Calculated properties

At the r2SCAN meta-GGA level, the (11-2) face of intermetallic TiNb5 (C2/m) shows a surface energy of 2.16 J/m2.